DFT (r2SCAN) predicts that an O atom (bonded to 3 In; 3.43 Å from the defect) at an O vacancy (charge 0; the missing O was bonded to 4 In; nearest metals In at 1.7 Å, In at 1.9 Å, In at 2.3 Å, In at 2.4 Å and Ga at 3.5 Å) in amorphous In-Ga oxide (In:Ga = 2:1) (remark: not checked against measurements; a learned potential made the glass; it may ionize in a larger cell; with the core hole its sign may differ) has an initial-state O 1s core-level binding energy shift relative to the O average in the defect-free film of -0.20 eV and an O 1s binding energy shift in the initial-state approximation, relative to the same atom without the defect of -0.10 eV.
DFT (r2SCAN) gives an O atom (bonded to 1 In and 2 Ga; 2.65 Å from the defect) at an O vacancy holding one H (charge -1; as H on metal; the missing O was bonded to 1 In, 2 Ga and 1 Zn; nearest metals Ga at 1.5 Å, Zn at 1.7 Å, In at 2.4 Å, Ga at 2.5 Å and Ga at 2.9 Å) in amorphous InGaZnO4 (a-InGaZnO4) (remark: not checked against measurements; a learned potential made the glass; it may ionize in a larger cell; metals trap two of the electrons, and in HSE06 such forms are almost never as stable as charge +1; without the cell's charged background, about 0.2 eV higher per unit of positive charge; with the core hole its sign may differ) an initial-state O 1s core-level binding energy shift relative to the O average in the defect-free film of 0.24 eV and an O 1s binding energy shift in the initial-state approximation, relative to the same atom without the defect of 0.00 eV.